Simulation summary

compound, symmetry, system, theory, shortest Ar-Ti interatomic distance [angstrom], shortest Ar-N interatomic distance [angstrom]
NTi2, P42/mnm, "argon in an interstitial position (Ar(i)), another low site, Ar next to 8 Ti and 4 N, 1.93 Å from the nearest ideal Ti site", r2SCAN meta-GGA, 2.31, 2.62